Simulation summary

formula  symmetry  system  functional  result  experiment
Cu₂TlSe₂  I4/mmm  -  PBEsol  lattice parameter a 3.778 Å; length of lattice vector c 14.14 Å; density 8.055 g/cc; ⟨d_NN⟩ 2.615 Å; minimum nearest-neighbour distance 2.435 Å  a = 3.857, c = 14.038 Å
vacancy-ordered double perovskite cesium hexachlorotellurate(IV)  -  -  r²SCAN  lattice parameter a 10.57 Å; density 3.406 g/cc; ⟨d_NN⟩ 2.820 Å; minimum nearest-neighbour distance 2.558 Å  a = 10.47 Å (K2PtCl6 type (J1_1)), density 3.51 g/cm³ (cubic)
Na₂In₃Pb₃  Pmmm  -  PBE  lattice parameter a 4.880 Å; unit-cell edge length b 4.901 Å; length of lattice vector c 9.506 Å; density 7.392 g/cc; ⟨d_NN⟩ 3.397 Å; average distance d_avg from Pb to the 12 nearest atoms 3.430 Å  -
HfSn₃O₈  P2/m  indium atom occupying a tin lattice site (In(Sn)) (site 2 of 2), substituted fraction x = 1/6  PBEsol  lattice parameter a 4.813 Å; unit-cell edge length b 3.218 Å; length of lattice vector c 9.639 Å; mean dopant-site bond length (CN = 6) 2.151 Å; ΔV_atom/V_atom 1.495 %  -